| crystal | case | functional | remark | net s spin on the atom (in its PAW sphere) [electrons] | net p spin on the atom (in its PAW sphere) [electrons] | net d spin on the atom (in its PAW sphere) [electrons] |
|---|---|---|---|---|---|---|
| amorphous InGaZnO₄ | In atom (neighbours O at 2.02, 2.08, 2.08 and 2.18 Å; nearest metal Ga at 3.32 Å; 4.49 Å from the defect) at an O vacancy holding one H (charge 0; as H on metal; the missing O was bonded to 1 In, 1 Ga and 1 Zn; nearest metals Ga at 1.6 Å, In at 1.8 Å, Ga at 2.6 Å, Ga at 3.5 Å and Ga at 3.6 Å) | DFT-r2SCAN | a learned potential made the glass; the structure isn't a minimum in HSE06; this form is never the stable one in HSE06 | 0.002 | 0.001 | 0.000 |